Computed values

LDA gives perovskite BaTiO3 with 4 Sn for Ti in 8 formula units (one quasi-random cell, stress-free) (remark: not checked against measurements) an energy relative to 0.5 perovskite BaTiO3 + 0.5 perovskite BaSnO3 of -3.1 meV per formula unit.